Simulation summary

crystal  space group  case  method  remark  result  lab value
GaB3Sb2As2  No. 8  -2% uniaxial strain parallel to [010]  r2SCAN  -  volume 17.8 Å³ per atom  -
PbCd2S2Te  No. 119  -  HSE06  -  calculated smallest direct gap 1.773 eV  -
GaHf2Sb3  No. 115  6 GPa  PBEsol  -  lowest optical phonon at the zone centre (negative if imaginary) 85.34 cm⁻¹  -
NiPtGeSi  No. 31  -  vdW-DF-C09  -  density of states within about 0.2 eV of the Fermi level 0.298 states/eV per atom  -
Mo4S7Te  No. 160  -  LDA  -  density of states within about 0.4 eV of the Fermi level 0.566 states/eV per atom  -
Lu2Hf2O5Se2  I4/mmm  -  DD-RSH-CAM  -  calculated smallest direct gap 3.740 eV  -
GaInPAs  No. 26  -  PET-OMat-S (machine-learned potential)  -  volume 25.0 Å³ per atom  -
CuAu-ordered AlGaN2  No. 115  12 GPa  WC  -  volume 10.4 Å³ per atom  -
Sr2SiO4  No. 11  -  MACE-MPA-0 (machine-learned potential)  -  bulk modulus 58 GPa  -
NbCs2OCl5  No. 107  -  SevenNet-l3i5 (machine-learned potential)  -  volume 32.2 Å³ per atom  -
WMo3  No. 223  in the Ta3W lattice  HSEsol+SOC  doubtful  density of states within about 0.2 eV of the Fermi level 0.378 states/eV per atom  -
Sc4HgAs4S  No. 160  -  r2SCAN  -  mean electron effective mass 0.43 electron masses  -
SnSiO4  No. 65  -  HSE06+BSE  -  refractive index at 589 nm with excitons 1.957  -
SnGe3C2  No. 156  +1.6% isotropic strain within the (0001) plane  PBEsol  -  volume 17.3 Å³ per atom  -
VTa2B4  No. 71  -  HSEsol  -  volume 9.6 Å³ per atom  -
In3Co2Nb3  No. 189  -  r2SCAN  -  lattice constant a 7.184 Å; lattice constant c 3.089 Å; density 8.912 g/cm³; mean distance to the nearest neighbour 2.708 Å  -
Ag2AcBSeS3  No. 1  -  r2SCAN  -  mean electron effective mass 0.55 electron masses  -
La2PtAu  Amm2  -  BEEF-vdW  -  density of states within about 0.2 eV of the Fermi level 0.883 states/eV per atom; mean Fermi velocity 4.292 10⁵ m/s  -
BiCuNa2  No. 63  -  SevenNet-0 (machine-learned potential)  -  shear modulus (Hill average) 9.34 GPa; Young's modulus (Hill average) 24.49 GPa; Poisson's ratio (Hill average) 0.311; longitudinal speed of sound in a polycrystal 2.588 km/s; transverse speed of sound in a polycrystal 1.355 km/s; elastic Debye temperature 152.3 K  -
KNaCl2  No. 166  -  HSE06  -  density 2.048 g/cm³; mean distance to the nearest neighbour 2.947 Å; lattice constant a 4.222 Å; lattice constant c 20.96 Å; mean distance from the Na site to its 6 nearest neighbours 2.892 Å  Na0.5K0.5Cl (alloy, Fm-3m): density = 2.0538 g/cm³ (X-ray density from lattice constant)
TlMoOCl4  No. 5  -1.5% isotropic strain within the (100) plane  rVV10  without LO-TO splitting  highest zone-center phonon frequency 815 cm⁻¹  -
GaAlRu2  No. 123  -  HSE06  -  formation energy -0.63 eV per atom  -
VCu3S3Se  No. 160  +0.75% uniaxial strain parallel to [11-20]  AM05+U  -  volume 20.1 Å³ per atom  -
Ag2InGaTe4  I-4  -  PBEsol  -  lowest optical phonon at the zone centre (negative if imaginary) 30.68 cm⁻¹; mean lattice thermal conductivity at 300 K 2.519 W/(m K); lattice thermal conductivity across the c axis at 300 K 2.554 W/(m K); lattice thermal conductivity along the c axis at 300 K 2.449 W/(m K); mean lattice thermal conductivity at 300 K with a single isotope of each element 2.530 W/(m K)  -